DFT results

crystal & space group & system & method & remark & substitution energy E_sub [eV] \\
\hline
InGaZnO4 & R3m & As substituting for Ga, 1 in 4 & HSE06 & doubtful: it includes the strain energy of another functional's geometry & 4.04 \\
PbS & P63/mmc & In substituting for Pb, 1 in 18 & PBEsol & - & 0.42 \\
Zr5Sn3C & P63/mcm & Sb substituting for Sn, 1 in 12 & HSE06 & - & -0.54 \\
WVNb₂ & P4/mmm & substitutional Fe on the vanadium site, 1 in 8 & r2SCAN & not the ground state; doubtful & 0.24 \\
CuH3NCl & I213 & S substituting for Cl, 1 in 8 & LDA & doubtful: it includes the strain energy of another functional's geometry & 1.80 \\
VTaCSi & P-3m1 & B substituting for C (next to 6 V), 1 in 8 & rMS-RPBEl & - & 0.23 \\
L12 TaRh3 & Pm-3m & Mn substituting for Ta, 1 in 8 & BEEF-vdW & doubtful: it includes the strain energy of another functional's geometry & 3.08 \\
chalcopyrite zinc tin diarsenide & - & substitutional Ca on the Zn site, 1 in 8 & LDA & - & -0.46 \\